First-principles data

orthorhombic ordered Ta₀.₅Nb₀.₅Pd₂ [Pmmm] / DFT-r2SCAN / mean interband ε2 from 800 to 2500 nm 25
orthorhombic Ca2 Ga4 Pt5 [Fmmm] / DFT-r2SCAN / formation energy -0.91 eV/atom
monoclinic Ba2 C1 Cl2 N2 [C2/m] / r²SCAN+rVV10 / electron density of states mass 0.67 m_e / effective density of conduction states at 300 K 1.4e+19 per cm³ / distance to the next conduction band 0.53 eV / hole mass 9.4 m_e / hole density of states mass 18 m_e / effective density of valence states at 300 K 2e+21 per cm³
monoclinic Ag5 As1 O6 [C2/m] / DFT-r2SCAN / states at the Fermi level 0.42 per eV per atom
tetragonal Ba5 In1 Zn4 [P4/mmm] / DFT-r2SCAN / bulk modulus 23 GPa
orthorhombic Ba2 Ni1 Np1 S5 [Cmc2₁] / r²SCAN+rVV10 shifted to the HSE06 gap / refractive index at long wavelengths 2.41 / electronic permittivity 5.80 / refractive index at 589 nm 2.69 / birefringence at long wavelengths 0.206 / birefringence at 589 nm 0.451 / onset of direct absorption at 1 per μm 2.06 eV
hexagonal Ce1 Ga1 Ni1 [P6̄2m] / DFT-r2SCAN / bulk modulus 101 GPa
orthorhombic Cu3 Sc2 [Cmce] / DFT-r2SCAN / absorption of a small sphere in water (400 to 700 nm) 23 μm²/μm³ / absorption of a small sphere in water (700 to 1350 nm) 4.9 μm²/μm³